Crystal & Symmetry & Functional & Phonon-limited resistivity at 300 K [μΩ cm] & lab value \\
\hline
β′-AlTiNi2 & - & PBEsol & 42 & - \\
tetragonal Co2SmGe2 & No. 139 & PBEsol & 18 & - \\
cubic ordered Hf0.5Zr0.5Mo2 & No. 216 & r2SCAN & 13 & - \\
monoclinic Sc3Se2S2 & No. 12 & r2SCAN & 33 & - \\
tetragonal Co2Nd3B2N3 & No. 139 & r2SCAN & 42 & - \\
SrHg2In2 & I4/mmm & r2SCAN & 21 & - \\
monoclinic Ni3Sb2Te2 & No. 8 & r2SCAN & 22 & - \\
rock salt zirconium(III) nitride & No. 225 & r2SCAN & 14 & resistivity = 21 μΩ cm (fcc) \\
Pm2Mg3Hg3 & R3m & r2SCAN & 25 & - \\
Zr2AlSi & Amm2 & r2SCAN & 21 & - \\
PrRu3B2 & P6/mmm & PBEsol & 30 & - \\
monoclinic Pt8YP2 & No. 12 & PBEsol & 31 & - \\
monoclinic ZnCoLa3 & No. 12 & PBEsol & 137 & - \\
orthorhombic La5AsTe4 & No. 71 & r2SCAN & 28 & - \\
trigonal Hf2YN3 & No. 164 & r2SCAN & 15 & - \\
tetragonal Ti2ScN3 & No. 139 & PBEsol & 22 & - \\
LiBa2Rh & R3m & PBEsol & 64 & - \\
hexagonal NiSm2As2 & No. 194 & r2SCAN & 59 & - \\
monoclinic CuCa4 & No. 12 & r2SCAN & 22 & - \\
monoclinic Zr3Hf2N4 & No. 12 & r2SCAN & 44 & - \\
cubic ZnBa & No. 221 & r2SCAN & 28 & - \\
orthorhombic Pt2HoSi & No. 62 & r2SCAN & 63 & - \\
hexagonal Pt4HoB & No. 191 & r2SCAN & 31 & - \\
monoclinic Hf6C5 & No. 12 & r2SCAN & 17 & - \\